Compound & Symmetry & Case & Method & Remark & Result \\
\hline
monoclinic HfO2 & P21/c & P on Hf's site, charge +1, C1 symmetry, local vibrational mode: the 2nd highest of 4 & r²SCAN & - & fraction of the mode's kinetic energy localized on the defect's P atom 0.34; mode kinetic energy fraction on O at 1.56 Å from the defect P atom (higher value of 2 such neighbors) 0.34; mode kinetic energy fraction on O at 1.53 Å from the defect's P 0.17; fractional contribution to the mode's kinetic energy from the smaller contributor of 2 oxygen atoms 1.56 Å from the defect's phosphorus 0.10 \\
alpha-quartz SiO2 & P3221 & C on Si's site next to S on O's site, charge +1, C1 symmetry, local vibrational mode: the 2nd highest of 2 & r²SCAN & - & fraction of the mode's kinetic energy localized on the defect's C atom 0.67; mode kinetic energy fraction on O at 1.28 Å from the defect's C 0.17; mode kinetic energy fraction on O at 1.29 Å from the defect's C 0.10; tilt of the defect C atom's oscillation direction away from the c-axis 56 deg \\
4H-SiC & - & complex formed by interstitial C and interstitial H (C_i–H_i), 4H polytype, charge -1, C1 symmetry, local vibrational mode: the 2nd highest of 7 found about its light atoms, a bend or wag of H across its bond to C & r²SCAN & further local modes may be missing & fraction of the mode's kinetic energy localized on the defect's H atom 0.89; fraction of the mode's kinetic energy on one C atom 1.46 Å from the defect C atom 0.07; fraction of the mode's kinetic energy localized on the defect's C atom 0.04; tilt of the defect H atom's oscillation direction away from the c-axis 59 deg \\
diamond-cubic Ge & - & complex formed by substitutional In and interstitial H (In_Ge–H_i), at the measured lattice, charge 0, Cs symmetry, local vibrational mode: the 3rd highest of 3, a bend or wag of H across its bonds to Ge and In & r²SCAN & the cell may be too small & fraction of the mode's kinetic energy localized on the defect's H atom 0.75; fractional contribution of a nearby germanium atom to the kinetic energy of the mode (greater of 2 such contributions) 0.08; normalised kinetic energy distribution (KED) weight of the Ge atom contributing less to the mode out of 2 nearby 0.08; angle between ⟨110⟩ and the displacement of the defect H atom 0 deg \\
diamond cubic Si & - & complex formed by interstitial C and interstitial N (C_i–N_i), charge 0, Cs symmetry, local vibrational mode: the highest of 6, shared by the defect's N and C & r²SCAN & - & fraction of the mode's kinetic energy localized on the defect's C atom 0.66; fraction of the mode's kinetic energy localized on the defect's N atom 0.23; fraction of the mode's kinetic energy on a Si atom 1.79 Å from the defect's C atom 0.06; fraction of the mode's kinetic energy on a Si atom 1.72 Å from the defect's N atom 0.02; angle between ⟨111⟩ and the displacement of the defect C atom 15 deg \\
β-Si3N4 & - & complex formed by Si-site B and Si-site P (BSi–PSi), charge 0, C1 symmetry, local vibrational mode: the 5th highest of 6, in a phonon gap & r²SCAN & may lie within the host's longitudinal optical band & mode kinetic energy fraction on N at 1.67 Å from the defect's P 0.02; tilt of the defect B atom's oscillation direction away from the c-axis 56 deg \\
beta-Ga2O3 & No. 12 & complex formed by Ga-site Be and interstitial H (Be_Ga–H_i), charge 0, at a 4-fold site of Ga, Cs symmetry, local vibrational mode: the highest of 3, mainly a stretch of O-H & r²SCAN & - & fraction of the mode's kinetic energy localized on the defect's H atom 0.94; mode kinetic energy fraction on O at 0.97 Å from the defect's H 0.06 \\
wurtzite GaN & No. 186 & complex formed by Ga-site Be and N-site O (BeGa–ON), charge 0, C3v symmetry, local vibrational mode: the 2nd highest of 4, 2-fold degenerate, in a phonon gap & r²SCAN & - & fraction of the mode's kinetic energy localized on the defect's O atom 0.70; squared amplitude of the normalized mass-weighted eigenvector on a Ga atom 1.96 Å from the defect O, largest of 3 such values 0.02; kinetic energy fraction of the mode localized on the 2nd largest contributor of the 3 Ga neighbors at 1.96 Å from the defect O 0.02; 3rd highest kinetic energy distribution (KED) fraction among the 3 gallium atoms 1.96 Å from the defect's oxygen 0.02; mode kinetic energy fraction on N at 1.73 Å from the defect Be atom (higher value of 2 such neighbors) 0.02; fractional contribution to the mode's kinetic energy from the smaller contributor of 2 nitrogen atoms 1.73 Å from the defect's beryllium 0.02 \\